{"compound": "tetragonal ScZr₂Zn₅(100) surface", "space_group": "I4/mmm", "system": "8.9 Å film", "method": "DFT-HSE06", "remark": "doubtful: it includes the strain energy of another functional's geometry", "surface formation energy [J m-2]": 1.56}
{"compound": "orthorhombic Al₇P₃As₃Sb", "space_group": "Imm2", "system": "neutral arsenic vacancy defect (site 3 of 3), 28-atom cell", "method": "r2SCAN+rVV10", "remark": "doubtful", "net spin magnetization integrated over the cell [μ_B]": 0.500, "largest local spin magnetic moment μ_spin [μ_B]": 0.042}
{"compound": "tetragonal ZrPbO₄(110) surface", "space_group": "I4₁md", "system": "12.3 Å film", "method": "DFT-r2SCAN", "calculated smallest valence-to-conduction band gap at the same k-point [eV]": 1.565}
{"compound": "cubic K₄Ta₃BiO₁₂", "space_group": "Im3̄m", "system": "titanium on the tantalum site, 1 in 6", "method": "DFT-r2SCAN", "calculated largest Eg near the Fermi energy [eV]": 1.185, "calculated HOMO-LUMO energy gap ΔEHL [eV]": 0.000}